* HfBaSbP (Cm, #8): HSE06 computed bandgap energy 0.00 eV
* Al₂GaInP₃Sb (Cm, #8): GFN1-xTB (tight binding) GH 28.21 GPa, VRH Young's modulus 74.34 GPa, highest phonon frequency at q = 0 for the cell used in the calculation 431.2 cm^-1, Poisson's ratio (Voigt–Reuss–Hill average) 0.318, theoretical Vickers hardness (Hv, empirical model) 4.259 GPa, longitudinal wave velocity of the polycrystalline aggregate 5.123 km s⁻¹
* Cd₂ZnPd₃Mg₃Ba₃ (Cm, #8): PBEsol longitudinal wave velocity of the polycrystalline aggregate 3.252 km s⁻¹, polycrystalline shear wave velocity 1.705 km s⁻¹, ΘD (elastic) 190.0 K
* Cd5S2Te3 (Imm2): r2SCAN (remark: without LO-TO splitting) maximum zone-center phonon frequency (no LO-TO splitting) 262 cm^-1
* BeMg3SeS3 (Cm): PET-OMat-S (machine-learned potential) cell volume per atom 21.7 Å3/atom
* CuGe₂As₃ (Imm2, #44): PET-MAD-S 1.6 (machine-learned potential) cell volume per atom 22.1 Å3/atom
* Ag₂CaSiS₄ (I222, #23): optB88-vdW cell volume per atom 21.7 Å3/atom
* intermetallic Ti₂RhPtGa₂ (P6̄m2, #187): HSE06 average DOS within approximately ±0.2 eV of the Fermi level 0.388 states/eV per atom
* lanthanum orthoniobate (P2/c, #13): r2SCAN ΘD (elastic) 434.4 K
* Bi₂Ba₂O₂Se₃ (C2/m, #12): SevenNet-l3i5 (machine-learned potential) E_f -1.52 eV/atom
* Bi₂S₂Se (R3̄m, #166), -0.8% axial strain in the [11̄00] direction: PET-OMat-S+D3(BJ) (machine-learned potential) (remark: without LO-TO splitting) maximum zone-center phonon frequency (no LO-TO splitting) 260 cm^-1
* intermetallic Zr₆AuGa (Pm3̄, #200): TM cell volume per atom 20.4 Å3/atom